First-principles data

1. SrTe₃ (P4̄2₁m, tetragonal): vdW-DF3-opt2 lowest zone-center optical phonon frequency (negative if imaginary) 25.22 cm⁻¹
2. Ca2SbH (P4/nmm): DFT (PBEsol) lowest zone-center optical phonon frequency (negative if imaginary) 69.98 cm⁻¹